DFT results

| Crystal | Symmetry | Case | Theory | Result |
|---|---|---|---|---|
| ordered Sc0.5In0.5N | P-4m2 | - | SevenNet-0 (machine-learned potential) | highest zone-centre vibration of the computed cell 601.6 cm⁻¹; energy of mixing from InN and ScN in the F-43m structure -8.208 meV/atom |
| InCuMgTeS2 | Cm | - | r²SCAN | highest zone-centre vibration of the computed cell 335.6 cm⁻¹; energy of mixing from MgCuInTe3 and MgCuInS3 in the Cm structure 20.22 meV/atom |
| Tl2SBr5Cl | I4mm | - | PET-OMAD-S (machine-learned potential) | highest zone-centre vibration of the computed cell 310.0 cm⁻¹ |
| VInF3 | Pm-3m | -3% biaxial strain in the (111) plane, other dimensions held | PBEsol | highest zone-centre vibration of the computed cell 511.4 cm⁻¹; largest spin moment on one atom 2.241 μB; energy relative to the unstrained cell 14.20 meV/atom; mean in-plane stress, positive in tension -5.753 GPa |